A Sc–H defect pair (Sc$_{\mathrm{Hf}}$–H$_{\mathrm{i}}$) in monoclinic HfO$_{2}$ (μ$_{tot}$(q = -1) = 1 μB, μ$_{tot}$(q = -2) = 0 μB) was studied in HSE06 + one-dimensional multiphonon theory (remark: one charge is never the lowest (negative U); the pair isn't bound at some charges; one vibration describes it poorly; the host also self-traps holes; other routes probably dominate; such values missed their lab check badly, and real capture can be far faster), where its direct NMP hole capture cross section, 300 K, charge state -2 equals 9.1e-19 cm², its direct NMP hole capture cross section, 150 K, charge state -2 equals 7.9e-19 cm², its direct NMP hole capture cross section, 450 K, charge state -2 equals 2e-18 cm², its hole capture coefficient C$_{p}$ at 300 K by direct multiphonon capture, initial charge state -2 equals 6e-12 cm³/s and its activation energy of the hole capture cross section near 300 K for charge state -2 equals 0.03 eV.

Within HISS + one-dimensional multiphonon theory with HSE06 coupling, Ti on Si's site next to a vacancy of C in 4H-SiC (P63mc) (on the hexagonal site of C and the quasi-cubic site of Si, net spin 1 μB at charge +1 and 0 μB at charge 0) (remark: the spin is unsure; a lower electronic state was found; such values missed their lab check badly, and real capture can be far faster) is found to have a direct NMP hole capture cross section, 300 K, charge state 0 of 3.1e-21 cm².